DFT results

At the PBEsol level, hexagonal-diamond germanium (under 1.5 GPa pressure) shows a minimum optical phonon frequency ω_min at the Γ point (imaginary modes negative) of 47.35 1/cm.
At the PBEsol level, SnCu2Ag (R-3m) (under 3 GPa pressure) shows a V/N of 15.1 Å³/atom.
According to PBE+D3(BJ), VCrS4 (P2/m) (ε_biax = -1.5% in the (001) plane) has a N(E) within ~0.4 eV of E_F of 0.495 states/eV per atom, a largest atomic spin magnetic moment of 1.693 μB, a strain energy E_s of 3.713 meV/atom and a mean in-plane normal stress in the tension-positive convention of -2.354 GPa.
At the LDA level, rutile titanium dioxide (ε_biax = +3% in the (100) plane) shows a minimum optical phonon frequency ω_min at the Γ point (imaginary modes negative) of -65.76 1/cm.